Calculated properties

r2SCAN run on ordered In0.25Ga0.75P0.5As0.5 (Pmm2) finished: a = 4.006 angstrom, length of lattice vector b = 8.007 angstrom, c-axis length = 11.36 angstrom
r2SCAN run on A15 triniobium germanide, Fe_Nb defect, 1 in 24 finished: a = 5.120 angstrom, mean dopant–neighbour distance over the 14 closest atoms = 2.949 angstrom, change in cell volume per atom = -1.536 %
r2SCAN run on Ti13Ni2 (P-1) finished: a = 5.369 angstrom, length of lattice vector b = 7.058 angstrom, c-axis length = 7.111 angstrom, ρ_calc = 5.063 g/cm3, mean nearest-neighbour distance = 2.576 angstrom, minimum interatomic distance = 2.452 angstrom
PBEsol run on potassium monouranate (K2UO4) (I4/mmm), Pu_U defect, 1 in 5 finished: a = 4.311 angstrom, c-axis length = 13.14 angstrom, mean dopant–neighbour distance over the 6 closest atoms = 2.060 angstrom, change in cell volume per atom = -0.559 %
r2SCAN run on Cu3GaAl2Se6 (C2), P_Se defect (site 4 of 6), 1 in 12 finished: a = 7.888 angstrom, length of lattice vector b = 11.02 angstrom, c-axis length = 12.49 angstrom, mean dopant–neighbour distance over the 4 closest atoms = 2.266 angstrom, change in cell volume per atom = -0.898 %
HSE06+D3 run on ordered In0.5Ga0.5Te (P3m1) finished: a = 4.192 angstrom, c-axis length = 35.46 angstrom
PBEsol run on GdPdIn (P31m) finished: a = 7.588 angstrom, c-axis length = 3.887 angstrom
r2SCAN run on Ba3FeO4 (R-3c), Cu_Fe defect, 1 in 4 finished: a = 7.871 angstrom, c-axis length = 16.75 angstrom, mean dopant–neighbour distance over the 3 closest atoms = 1.867 angstrom, change in cell volume per atom = -0.475 %